Computed values

At the dielectric-dependent PBE0 level, an a-AlBN₂ gate dielectric on GaN (remark: a learned potential made the glass) shows a calculated E_g,ins of 4.65 eV.
At the r2SCAN+rVV10 with HSE06 band edges level, the CaMg₂N₂(10-11) [P-3m1]/CuGaSe₂(101) [I-42d] interface shows an E_v(CaMg₂N₂) - E_v(CuGaSe₂) of 0.406 eV and an E_c(CaMg₂N₂) - E_c(CuGaSe₂) of 2.35 eV.
At the r2SCAN+rVV10 level, P-6m2 NbN(10-11) on Fm-3m MnSe(100) shows a shortest interatomic distance across the interface of 2.15 Å and a dipole-induced potential shift at the interface of -0.343 eV.
At the r2SCAN+rVV10 level, TiSi(001) [Pnma] deposited on BaMoO₄(112) [I4₁/a], lattice match 2 shows a shortest interatomic distance across the interface of 1.77 Å and a dipole-induced potential shift at the interface of 0.626 eV.
According to r2SCAN+rVV10, Ni(001) in contact with YOF(0001) (rhombohedral oxyfluoride type) (remark: this method failed a lab check: a work of adhesion's change between two substrates) has a separation work of 0.650 J m-2, a work of adhesion (limited to the metal's work of cohesion) of 0.653 J m-2 and a contact angle of 141 °.
According to HSE06 + SOC, GaSb/In₀.₈₁₂₅Ga₀.₁₈₇₅As₀.₉₃₇₅Sb₀.₀₆₂₅, coherently strained to (001)-oriented GaSb has an E_c(In₀.₈₁₂₅Ga₀.₁₈₇₅As₀.₉₃₇₅Sb₀.₀₆₂₅) - E_c(GaSb) of -0.857 eV, an E_v(GaSb) - E_v(In₀.₈₁₂₅Ga₀.₁₈₇₅As₀.₉₃₇₅Sb₀.₀₆₂₅) of 0.446 eV, a calculated bandgap of GaSb of 0.589 eV and a calculated bandgap of In₀.₈₁₂₅Ga₀.₁₈₇₅As₀.₉₃₇₅Sb₀.₀₆₂₅ of 0.179 eV.
According to r2SCAN+rVV10, MgB₇(011) [Imma] deposited on CuInSe₂(101) [I-42d] has an ideal work of separation (W_sep) of 1.79 J m-2, a shortest interatomic distance across the interface of 2.09 Å and a dipole-induced potential shift at the interface of 0.395 eV.
At the r2SCAN+rVV10 with HSE06 band edges level, Nb₂B₃(010) [Cmcm] on Cu₂HgSiS₄(110) [Pmn2₁] (remark: this method failed a lab check: a barrier's change between two metals on one substrate) shows a Schottky barrier Φ_n of 0.299 eV and a Schottky barrier Φ_p of 1.34 eV.
According to r2SCAN with HSE06 band edges, InAs(110) contacted by Ti (remark: this method failed a lab check: a barrier's change between two contacts on one III–V crystal; this method failed a lab check: a barrier's change between two nitrides or other such compounds on Si or Ge) has a Schottky barrier Φ_n of -0.386 eV and a Schottky barrier Φ_p of 0.635 eV.
According to DFT (r2SCAN), Li4TaNb3O12 (space group R3) has an E_f of -2.8 eV/atom.
At the r2SCAN, for its lowest face level, orthorhombic BCoMo (space group Pnma) shows a surface formation energy per unit area of 3.26 J m-2 and a WF of 4.92 eV.
At the r2SCAN+rVV10 with HSE06 band edges level, Fm-3m Al(100) on C2/m Ga2O3(100) (remark: this method failed a lab check: a barrier's change between two metals on one substrate) shows a Schottky barrier Φ_n of -0.0529 eV and a Schottky barrier Φ_p of 4.22 eV.
At the r2SCAN+rVV10 level, Ga(001) [Cmce] deposited on TiIr₃(110) [Pm-3m], lattice match 3 shows an ideal work of separation (W_sep) of 4.46 J m-2, a shortest interatomic distance across the interface of 2.51 Å and a work function difference (Ga minus TiIr₃) of -0.550 eV.
At the r2SCAN+rVV10 level, Pd(100) [Fm-3m] deposited on BaO(100) [Fm-3m] shows a shortest interatomic distance across the interface of 2.24 Å and a dipole-induced potential shift at the interface of 3.08 eV.
According to DFT (r2SCAN), rhombohedral Ga₃O₇P (space group R3m) has a magnetic moment of 0.0 μB/atom.
At the r2SCAN+rVV10 level, Au(111) [Fm-3m] deposited on NdRhO₃(100) [Pnma] (remark: this method failed a lab check: work of separation) shows an ideal work of separation (W_sep) of 1.30 J m-2.
According to r2SCAN+rVV10 with HSE06 band edges, the KErTe₂(0001) [R-3m]/NaScO₂(10-14) [R-3m] interface, lattice match 2 (remark: 4f levels left out) has an E_v(KErTe₂) - E_v(NaScO₂) of 3.73 eV and an E_c(KErTe₂) - E_c(NaScO₂) of -0.413 eV.
At the r2SCAN+rVV10 level, Ni(111) in contact with VC(001) (rock salt type) shows a separation work of 3.40 J m-2, a work of adhesion (limited to the metal's work of cohesion) of 3.40 J m-2, a contact angle of 67.9 ° and an interfacial distance of 1.72 Å.
At the r2SCAN+rVV10 level, Nb(110) in contact with MgO(110) (rock salt type) (remark: this method failed a lab check: a work of adhesion's change between two substrates) shows a separation work of 2.17 J m-2, a work of adhesion (limited to the metal's work of cohesion) of 2.17 J m-2 and a contact angle of 97.2 °.
According to r2SCAN+rVV10, Fe(110) on Y2SiO5(001) (X2 oxyorthosilicate structure) has an interfacial distance of 1.56 Å.
At the DFT (r2SCAN) level, orthorhombic AuCa₂Sr (space group Pnma) shows a W_ad on α-Al2O3(0001) (r2SCAN) of 1.67 J m-2.
According to DFT (r2SCAN), V5Se4 (space group C2/m) has a highest magnetic moment on any atom of 2.17 μB, a J_s of 0.00 T and an absolute DOS spin polarization at E_F of 0.00 %.
At the DFT (r2SCAN) level, CaGa on amorphous ZrO2 (remark: a learned potential made the glass; this method failed a lab check: effective work function on HfO₂) shows an effective metal work function of 3.49 eV.
According to r2SCAN+rVV10, Pt(111) [Fm-3m] deposited on Al₂Ge₂O₇(11-1) [C2/c] has a shortest interatomic distance across the interface of 2.11 Å and a dipole-induced potential shift at the interface of 0.332 eV.